Calculated properties

compound	space group	case	measured	functional	remark	WF [eV]
SrSi2	P4332	(001) surface, 6.5 Å film	-	revPBE	-	2.91
beta-antimony(III,V) oxide	-	(001) face, t_film = 11.8 Å	-	PBE+rVV10L	-	5.32
θ-Al2Cu	I4/mcm	(100) face, t_film = 12.1 Å	-	DFT (PBEsol)	-	4.44
CrNbO4	I-4m2	(100) surface, 5.8 Å film	-	DFT (PBEsol)	-	4.43
sodium superoxide (NaO2)	-	(010)-oriented film, ~8 Å thick	-	r2SCAN meta-GGA	-	5.05
IrS2	Pa-3	(001) surface, 11.3 Å film	-	DFT (PBEsol)	-	5.11
Au3In	-	(100)-oriented film, ~7 Å thick	-	DFT (PBE)	-	4.76
antimony (Sb)	-	(0001)-oriented film, about 7 Å thick, with bismuth in place of the outermost antimony	-	r2SCAN meta-GGA	doubtful	3.73
cubic zirconium monocarbide	-	(001) face, t_film = 11.7 Å	ZrC (Fm-3m): work function = 3.8 eV	DFT (PBE)	-	4.09
WMo3	R-3m	(0001) face, t_film = 5.5 Å	-	DFT (PBE)	-	4.04
rocksalt lutetium bismuthide	-	(001) face, t_film = 18.4 Å	-	DFT-LDA	-	4.27
Sn3Se2S4	-	Al_Sn (site 1 of 2) in a sheet, sublattice concentration 1/12	-	DFT (PBE)	-	6.50